DFT results

Calculations on ordered InGa₀.₅Al₀.₅O₃ (R3, No. 146) (at 4 GPa) with PBEsol yield a change in volume of -1.968 %.

Calculations on Ba₂FeMoSe₆ (I4/m, No. 87) (at 3 GPa) with PBEsol (remark: doubtful) yield a change in volume of -5.016 %.

With PBEsol, we obtain for InGeSbTe₄ (I4̄m2, No. 119) (at 2 GPa) a change in volume of -3.933 %.

Calculations on NbWMo₂S₈ (P6̄m2, No. 187) (at 1.5 GPa) with PBE+D3(BJ) yield a change in volume of -2.571 %.

Calculations on Ga5As3Sb2 (R3m) (at 6 GPa) with PBE yield a change in volume of -8.809 %.

Calculations on MgZnO2 (P3m1) (at 10 GPa) with PBEsol yield a change in volume of -6.482 %.

With r2SCAN, we obtain for beta-Fe₂PO₅ (at 10 GPa) a change in volume of -4.967 %.

With PBEsol, we obtain for PtCoO₂ (R3̄m, No. 166) (at 3 GPa) a change in volume of -1.109 %.

With PBEsol, we obtain for Zr₂N₂O (I4/mmm, No. 139) (at 3 GPa) a change in volume of -1.857 %.

Calculations on scheelite-type KTcO4 (I41/a) (at 6 GPa) with PBE yield a change in volume of -17.20 %.

Calculations on V₈CN (P4/mmm, No. 123) (at 6 GPa) with PBE yield a change in volume of -2.562 %.

With PBEsol, we obtain for CaAl₂HfO₆ (R32, No. 155) (at 9 GPa) a change in volume of -4.128 %.

With PBE, we obtain for CuO (copper(II) oxide) (P4₂/mmc, No. 131) (at 4 GPa) a change in volume of -2.719 %.

With PBE, we obtain for PbZnTe2 (I4/mcm) (at 8 GPa) a change in volume of -13.26 %.

With PBEsol, we obtain for AlBN₂ (R3m, No. 160) (at 5 GPa) a change in volume of -1.902 %.

Calculations on TaSi (P6₃/mmc, No. 194) (at 4.5 GPa) with LDA yield a change in volume of -3.131 %.

With PBEsol, we obtain for Hf₅SiN₈ (R3̄m, No. 166) (at 15 GPa) a change in volume of -5.724 %.

Calculations on PbIn₂ZrO₆ (R32, No. 155) (at 1.5 GPa) with r2SCAN yield a change in volume of -1.089 %.

Calculations on Sr2RuSnO6 (P4/mmm) (at 4 GPa) with PBE (remark: not the ground state) yield a change in volume of -2.485 %.

With LDA, we obtain for Bi₂TiAlO₆ (I4/m, No. 87) (at 6 GPa) a change in volume of -2.658 %.

With LDA, we obtain for MnTe (manganese(II) telluride) (P6₃/mmc, No. 194) (at 16 GPa) (remark: doubtful) a change in volume of -12.20 %.

Calculations on Ti₃SnS₈ (P4̄m2, No. 115) (at 5 GPa) with PBE yield a change in volume of -5.909 %.

Calculations on GeSb₂Te₄ (GST124) (I4̄m2, No. 119) (at 0.5 GPa) with PBEsol yield a change in volume of -1.032 %.

Calculations on EuCo₂Al₉ (P6/mmm, No. 191) (at 5 GPa) with PBE yield a change in volume of -5.104 %.